DFT results

ScZrTaO6 (P-31c) by TPSS -> volume per atom 12 Å^3/atom